Computed values

## BGe₂Nb (R3m), under an applied pressure of 10 GPa
GGA-PBEsol results
DOS near EF (about ±0.2 eV): 0.316 states/eV per atom
average band velocity magnitude at EF: 6.705 10⁵ m/s

## Ga₂InN₃ (P3m1)
HSE03 results
calculated minimum vertical band gap: 1.292 eV

## lead(II) zirconate (PbZrO₃) (Cmcm), ε_[100] = +1.6%, uniaxial
GGA-PBEsol results
E_strain: 2.437 meV/atom
uniaxial tensile stress (negative in compression): 3.615 GPa

## Pb₃S₅SeSn₃ (Cm), (001) plane strained biaxially by -3%
GGA-PBEsol results
remark: doubtful: the cells may differ in a second way, such as a distortion that only some of them made, so their differences needn't come from the stated change
E_strain: 11.96 meV/atom

## LiNaS (P6₃/mmc)
GGA-PBEsol results
formation enthalpy: -1.17 eV/atom

## Br₃Cl₃Cs₂Pb₂ (P4̄m2)
PBE+D3 results
remark: doubtful: it includes the strain energy of another functional's geometry
formation enthalpy: -1.66 eV/atom

## LiSbSe2 (Cm), +1.5% biaxial strain in the (001) plane
DFT-LDA results
volume: 22.8 Å^3/atom

## NiAs-type PtSn
DFT-LDA results
remark: doubtful: it includes the strain energy of another functional's geometry
formation enthalpy: -0.50 eV/atom
experiment: formation enthalpy -117 kJ/mol, or -0.607 eV/atom (NiAs type, 298 K)